Computed values

We ran PET-MAD-S 1.6 (machine-learned potential) on Ag1 Sn3 Zr5 (P63/mcm, hexagonal) and found that its second-order elastic constant C44 is 46.11 GPa and its ν (Hill average) is 0.263.

When C2 N1 Ti6 (P42/mnm, tetragonal) is calculated with MACE-MPA-0 (machine-learned potential), the second-order elastic constant C44 is 100.5 GPa, the ν (Hill average) is 0.271, the isotropic aggregate V_P is 8.421 km s⁻¹, the transverse elastic wave velocity in the polycrystal is 4.721 km s⁻¹ and the Debye temperature Θ_D from the average sound velocity is 668.7 K.

When Li1 Rb1 Te1 (P4/nmm, tetragonal) is calculated with hybrid DFT (HSE06), the second-order elastic constant C44 is 9.09 GPa, the ν (Hill average) is 0.250, the isotropic aggregate V_P is 3.006 km s⁻¹, the transverse elastic wave velocity in the polycrystal is 1.735 km s⁻¹ and the Debye temperature Θ_D from the average sound velocity is 179.8 K.

When RhNi3Al4 (P4/mmm) is calculated with PET-OMat-S (machine-learned potential), the second-order elastic constant C44 is 114.8 GPa, the ν (Hill average) is 0.295, the isotropic aggregate V_P is 6.458 km s⁻¹, the transverse elastic wave velocity in the polycrystal is 3.481 km s⁻¹ and the Debye temperature Θ_D from the average sound velocity is 499.4 K.

When CePdAl3 (I4mm) is calculated with PET-OMat-S (machine-learned potential), the second-order elastic constant C44 is 46.00 GPa, the ν (Hill average) is 0.291, the isotropic aggregate V_P is 5.078 km s⁻¹, the transverse elastic wave velocity in the polycrystal is 2.758 km s⁻¹ and the Debye temperature Θ_D from the average sound velocity is 338.7 K.

When Li2TiF6 (P-31m) is calculated with SevenNet-0 (machine-learned potential), the second-order elastic constant C44 is 31.53 GPa and the ν (Hill average) is 0.263.

When Ba1 Ga5 (P6/mmm, hexagonal) is calculated with MACE-MPA-0 (machine-learned potential), the second-order elastic constant C44 is 0.76 GPa and the ν (Hill average) is 0.431.

When Au1 Ba2 La1 (P4mm, tetragonal) is calculated with PET-MAD-S 1.6 (machine-learned potential), the second-order elastic constant C44 is 7.38 GPa, the ν (Hill average) is 0.319, the isotropic aggregate V_P is 2.175 km s⁻¹, the transverse elastic wave velocity in the polycrystal is 1.122 km s⁻¹ and the Debye temperature Θ_D from the average sound velocity is 108.3 K.

When Bi1 O6 Ru2 (P-31m, trigonal) is calculated with MACE-MPA-0 (machine-learned potential), the second-order elastic constant C44 is 39.60 GPa, the ν (Hill average) is 0.331, the isotropic aggregate V_P is 4.439 km s⁻¹, the transverse elastic wave velocity in the polycrystal is 2.230 km s⁻¹ and the Debye temperature Θ_D from the average sound velocity is 315.2 K.

We ran SevenNet-0 (machine-learned potential) on Mo4 Ni1 Ta5 (P4/mmm, tetragonal) and found that its second-order elastic constant C44 is 31.26 GPa, its ν (Hill average) is 0.427, its isotropic aggregate V_P is 4.498 km s⁻¹, its transverse elastic wave velocity in the polycrystal is 1.608 km s⁻¹ and its Debye temperature Θ_D from the average sound velocity is 213.6 K.

We ran PET-OMat-S (machine-learned potential) on In1 Rh2 Zr2 (P4/mbm, tetragonal) and found that its second-order elastic constant C44 is 52.10 GPa, its ν (Hill average) is 0.351, its isotropic aggregate V_P is 4.791 km s⁻¹, its transverse elastic wave velocity in the polycrystal is 2.297 km s⁻¹ and its Debye temperature Θ_D from the average sound velocity is 288.2 K.

We ran PET-MAD-S 1.6 (machine-learned potential) on Al1 Cu2 Pt1 Sc4 (R-3m, rhombohedral) and found that its second-order elastic constant C44 is 40.54 GPa, its ν (Hill average) is 0.291, its isotropic aggregate V_P is 4.877 km s⁻¹, its transverse elastic wave velocity in the polycrystal is 2.647 km s⁻¹ and its Debye temperature Θ_D from the average sound velocity is 336.6 K.